Calculated properties

Formula  Space group  Case  Functional  Absolute Seebeck coefficient S(T = 900 K) at doping level N = 1e+18 cm⁻³ [μV K⁻¹]  Absolute Seebeck coefficient S(T = 900 K) at doping level N = 1e+19 cm⁻³ [μV K⁻¹]  Absolute Seebeck coefficient S(T = 900 K) at doping level N = 1e+20 cm⁻³ [μV K⁻¹]  Absolute Seebeck coefficient S(T = 900 K) at doping level N = 1e+21 cm⁻³ [μV K⁻¹]
SrAuScTe3  No. 11  holes  HSE06 with spin–orbit coupling  181  325  164  60